Calculated properties

[r2SCAN meta-GGA] Hg7Cd4 (space group P-6m2): mass per unit volume = 11.45 g/cm3, formation energy with respect to competing phases = 16 meV per atom, E_coh per atom = 0.67 eV/atom, total DOS at the Fermi energy = 0.29 per eV per atom
[r2SCAN meta-GGA] YPt3Al2 (space group P63/mmc): mass per unit volume = 11.79 g/cm3, formation energy with respect to competing phases = -37 meV per atom, E_coh per atom = 5.98 eV/atom, total DOS at the Fermi energy = 0.27 per eV per atom
[r2SCAN meta-GGA] PrYAl6 (space group P-6m2): mass per unit volume = 3.95 g/cm3, formation energy with respect to competing phases = 8 meV per atom, total DOS at the Fermi energy = 0.32 per eV per atom
[r2SCAN meta-GGA] LiTiCoGe (space group F-43m): mass per unit volume = 6.39 g/cm3, formation energy with respect to competing phases = -7 meV per atom, E_coh per atom = 4.22 eV/atom